Simulation summary

Within MS0, the (11-20) surface of Mg4Ir2GeSi (P-6m2) (10.5 Å film) is found to have a work function of 4.30 eV. RbLiTeCl6 (P312) was studied in PET-OMat-S (machine-learned potential), where its formation energy equals -1.40 eV/atom. Within PBEsol, the neutral Li interstitial (Li(i)) in InGa5P6 (Pm) (24-atom supercell, referenced to the pure elements) is found to have a formation energy of 0.46 eV. Within BLYP, the (010) surface of MgTe (Pmmn) (14.0 Å film) is found to have an ionization potential of 5.24 eV. Within r²SCAN, YPtSi (Pnma) is found to have a lattice constant a of 7.022 Å, a lattice constant b of 4.275 Å and a lattice constant c of 7.443 Å. Sn substituting for Si (site 4 of 4) in Ti3Mo2Si3 (Amm2) (16.7% Sn) was studied in r²SCAN, where its density of states within about 0.4 eV of the Fermi level equals 0.669 states/eV per atom. the Rb2CuAuCl2Br4(100) surface (I4/mmm) (3.7 Å thick) was studied in HSE06, where its electron affinity equals 4.92 eV. Within PBEsol, YSc4In2N7 (C2/m) (remark: doubtful) is found to have a static dielectric constant of 48.5. The (100) surface of BaInGa2Ge (C2) (7.2 Å film) was studied in AM05 (remark: doubtful), where its density of states within about 0.2 eV of the Fermi level equals 0.343 states/eV per atom. Within PBEsol, Zr2Fe2Cu (C2/c) is found to have a volume of 15.0 Å³/atom. A 2D sheet of stibnite diantimony trisulfide (Pnma) (2 ML) was studied in r²SCAN+D3(BJ), where its ionization potential equals 5.61 eV. The (110) surface of LiNi2Si (Fm-3m) (3.9 Å film) was studied in PBEsol, where its surface energy equals 1.33 J/m2. the Ca2CdAsBi(010) surface (Cmc21) (8.1 Å thick) was studied in GW (G0W0 from PBEsol), where its calculated smallest direct gap equals 1.243 eV. Within PBEsol, a neutral K vacancy (V(K)) in KPbIrH6 (P3m1) (supercell of 72 atoms) (remark: doubtful: the moment doesn't fit the electron count, so bands are partly filled on this k-mesh) is found to have a net spin moment of the cell of 0.750 μB and a largest spin moment on one atom of 0.074 μB. Within HISS, Hf substituting for Sc in ScFe4Ga (F-43m) (1 in 4) is found to have a density of states within about 0.4 eV of the Fermi level of 0.317 states/eV per atom, a spin polarisation near the Fermi level of -20.20 %, a net spin moment of the cell of 41.93 μB and a largest spin moment on one atom of 3.012 μB. Within HSE06, a Ti dopant on a Cd site (Ti(Cd)) in wurtz-stannite Cu2CdSiS4 (1 in every 4 substituted) is found to have a lattice constant a of 7.649 Å, a lattice constant b of 6.497 Å, a lattice constant c of 6.249 Å, a mean distance from the doped site to its 4 nearest neighbours of 2.506 Å and a change in volume per atom of -0.418 %. Within r²SCAN+rVV10, K2AuI5 (C2/m) is found to have an electron effective mass of 0.16 m_e. Within HSE06, a neutral Ge vacancy (site 4 of 6) in SnGe11 (P-4m2) (24-atom cell, Ge-rich) (remark: doubtful: it includes the strain energy of another functional's geometry) is found to have a formation energy of 3.04 eV. Neutral Ta on the Sb site (Ta(Sb)) in Ta2NbSb (P42/mmc) (32-atom supercell, referenced to the pure elements) was studied in PBEsol, where its formation energy equals 0.73 eV. Within MACE-MPA-0 (machine-learned potential), a Ga dopant on an Al site (Ga(Al)) in TiCuAl (Imma) (1 in every 12 substituted) is found to have a substitution energy of -0.04 eV. Rb3K2CuAsP (R3m) was studied in optB88-vdW, where its energy of mixing from Rb3K2CuP2 and Rb3K2CuAs2 in the R-3m structure equals -0.234 meV/atom. Within HSE06, the neutral Cu interstitial (Cu(i)) in SrVZnF6 (P312) (supercell of 27 atoms) (remark: doubtful: the k-mesh, or the interpolation on it, may be too coarse) is found to have a calculated gap between filled and empty levels of 0.078 eV. Within r²SCAN+rVV10, neutral Sb on the Br site (Sb(Br)) (site 2 of 3) in Sr4SbBr5 (C2/m) (30-atom supercell, referenced to the pure elements) (remark: doubtful: it includes the strain energy of another functional's geometry) is found to have a formation energy of 4.09 eV. The (101) surface of Sr4Zn (I4/m) (14.9 Å film) was studied in PBEsol, where its density of states within about 0.2 eV of the Fermi level equals 1.297 states/eV per atom.